DFT results

BaAlP2O8 (P-3m1), tellurium-for-phosphorus substitution (Te_P), 16.7% Te by HSE -> electronic DOS in a window of about ±0.4 eV centered on the Fermi energy 0.359 states/eV per atom
MgRuGa2 (P2_1/c), (010) face, 7.4 Å film by GGA-PBEsol -> electronic DOS in a window of about ±0.2 eV centered on the Fermi energy 0.506 states/eV per atom
SbAs2Se6 (C2/c) by GGA-PBEsol -> electronic DOS in a window of about ±0.4 eV centered on the Fermi energy 0.297 states/eV per atom
ferroelectric LiTaO3 (R3c), Hf substituting for Li, 1 in 8 by GGA-PBEsol -> calculated largest energy gap near the Fermi level 3.377 eV, calculated E_gap (HOMO-LUMO) 0.000 eV [expt.: undoped LiTaO3 (R3c): band gap 4.7 eV]